Calculated properties

zinc blende aluminum phosphide, substitutional Sn on the Al site, charge +1 by HSE06 hybrid DFT => distance from Sn to P (the 4 nearest P) 2.49 Å, stretching force constant between Sn and P (the 4 nearest P) 7.7 eV/Å²
gallium phosphide (GaP), substitutional Sn on the Ga site, charge +1 by DFT (PBEsol) => distance from Sn to P (the 4 nearest P) 2.50 Å, stretching force constant between Sn and P (the 4 nearest P) 7.4 eV/Å²